{"compound": "bare Cu(111)", "system": "tricarbonyl(trimethylenemethane)ruthenium adsorbed on a full inhibitor layer of ethanethiol (bound by EtSH → C2H5S* + ½ H2; 6.1 per nm²), less one molecule per cell,, 1.48 nm² cell", "method": "transition-state theory on optB88-vdW//r2SCAN+rVV10", "remark": "not checked against measurements; with estimated vibrations", "log10 of the molecular desorption rate constant in s⁻¹ at 150 °C": 10.6, "log10 of the molecular desorption rate constant in s⁻¹ at 250 °C": 11.9, "log10 of the molecular desorption rate constant in s⁻¹ at 350 °C": 12.8}
{"compound": "bare Ru(0001)", "system": "reaction Ru(C6H6)(chd) → Ru(chd)* + C6H6* (Ru(C6H6)(chd) = (benzene)(1,3-cyclohexadiene)ruthenium) at a full inhibitor layer of aniline (bound by aniline → C6H6N* + ½ H2; 1.9 per nm²), 1.57 nm² cell", "method": "optB88-vdW//r2SCAN+rVV10", "remark": "not checked against measurements; from a constrained structure, not a true saddle; the inhibitors move aside, over an unknown barrier; the top may be a constrained point on the way into the layer", "transition-state energy relative to the separated reactants [eV]": 0.25, "shift of the transition-state energy by the inhibitor, inhibited less uninhibited surface, each at its best site [eV]": 2.64}
{"compound": "a shorted capacitor of polar (Pca21) Hf0.5Zr0.5O2 (111) between Ir(111) electrodes", "system": "8 cation planes thick, ordered alloy, fcc Ir strained to fit the film, abrupt single-domain model, polarization counted from cubic fluorite, planes counted from the interface that the polarization points away from", "method": "r2SCAN+rVV10", "remark": "not checked against measurements", "mean net Bader charge on the cations of cation layer 1 [e]": 2.60, "mean net Bader charge on the cations of cation layer 2 [e]": 2.67, "mean net Bader charge on the cations of cation layer 3 [e]": 2.67, "mean net Bader charge on the cations of cation layer 4 [e]": 2.67, "mean net Bader charge on the cations of cation layer 5 [e]": 2.67, "mean net Bader charge on the cations of cation layer 6 [e]": 2.67}
{"compound": "a-Si₃N₄ surface bearing 4.3 NH₂ groups and 4.3 NH groups per nm²", "system": "reaction N-H* + HfCl4 → N-HfCl3* + HCl at a full inhibitor layer of benzotriazole (bound by benzotriazole + NH2* → C6H4N3* + NH3; 3.4 per nm²), less one molecule per cell,, 1.16 nm² periodic slab model", "method": "HSE06-D3(BJ)//r2SCAN+rVV10", "remark": "not checked against measurements; from a constrained structure, not a true saddle; its edge-sharing tetrahedra may be unusually reactive; one patch of a glass that a learned potential made; the slab has a lower form", "transition-state energy relative to the separated reactants [eV]": -0.30, "transition-state energy relative to the adsorbed state [eV]": 1.25, "shift of the transition-state energy by the inhibitor, inhibited less uninhibited surface, each at its best site [eV]": 1.20}